Calculated properties

1. Co3Si2Zr (#191), Ga atom occupying a Si lattice site (GaSi), sublattice concentration 1/12: DFT (PBEsol) substitutional energy 1.2 eV
2. Cr3Si-type Nb3Si, Sb atom occupying a Si lattice site (SbSi), sublattice concentration 1/8: r2SCAN meta-GGA substitutional energy 0.3 eV
3. AsLaO4 (#88), Sn atom occupying an As lattice site (SnAs), sublattice concentration 1/4: r2SCAN+rVV10 substitutional energy 2.3 eV
4. CrB-type BNb, Zn atom occupying a Nb lattice site (ZnNb), sublattice concentration 1/14: DFT (PBEsol) substitutional energy 3.2 eV